BeOsGe (I4mm) / PBEsol (remark: doubtful) / harmonic average of the effective mass of holes over crystal directions 0.186 m0
KBeAs (P-6m2, no. 187) / PBEsol / harmonic average of the effective mass of holes over crystal directions 0.372 m0 / GH 31.67 GPa / polycrystalline Young's modulus (Hill) 75.94 GPa / elastic stiffness constant C11 125.0 GPa / elastic stiffness constant C12 29.22 GPa
magnesium germanium nitride (R3m, no. 160) / r²SCAN (remark: doubtful) / harmonic average of the effective mass of holes over crystal directions 0.572 m0
ordered In0.8Al0.2Sb (R3m, no. 160) / TASK / harmonic average of the effective mass of holes over crystal directions 0.103 m0
ordered Hg0.25Zn0.75Se (P3m1, no. 156) / r²SCAN / harmonic average of the effective mass of holes over crystal directions 0.279 m0
SrZrTeO6 (P312, no. 149) / r²SCAN / harmonic average of the effective mass of holes over crystal directions 5.361 m0
Ca2AlTaO6 (Fm-3m) / LDA / harmonic average of the effective mass of holes over crystal directions 1.093 m0
ordered AlAs0.8Sb0.2 (Imm2, no. 44) / v2-sregTM / harmonic average of the effective mass of holes over crystal directions 0.356 m0
ordered Mg0.2Cd0.2Zn0.6Te (Imm2, no. 44) / HLE17 / harmonic average of the effective mass of holes over crystal directions 0.347 m0
Cd3HgZn2Te5Se (Cm, no. 8) / PBEsol / harmonic average of the effective mass of holes over crystal directions 0.109 m0 / GH 16.82 GPa / polycrystalline Young's modulus (Hill) 44.90 GPa / Γ-point frequency of the computational cell's topmost phonon branch 195.5 cm-1 / E_mix (ref. Cd3HgZn2Te6 and Cd3HgZn2Se6, both Cm) 7.386 meV atom⁻¹ / isotropic Poisson ratio (VRH) 0.335
BiAsSe3 (R3m, no. 160) / BLYP+D3(BJ) (remark: doubtful: the gap is so narrow that the bands may be inverted) / harmonic average of the effective mass of holes over crystal directions 0.252 m0
Ag2TeF6 (R-3) / TM (remark: doubtful) / harmonic average of the effective mass of holes over crystal directions 6.489 m0